At the PBEsol on HSE06 geometries level, a rhodium-on-silicon substitution (Rh_Si) in 4H-SiC (space group P63mc) (4H polytype, charge -1, spin 1, on the hexagonal site of Si, about Cs symmetry, nucleus: C with 4 Si at 1.87 to 1.89 Å, 4.77 Å from the atom with the most spin, mean of 2 alike) (remark: the ground state is unsure) shows a carbon-13 contact hyperfine coupling of 10.7 MHz, a dipolar ¹³C hyperfine coupling constant T (A∥ = a_iso + 2T) of 0.86 MHz and a spin density integrated over the atom's Voronoi cell of 0.019 electrons.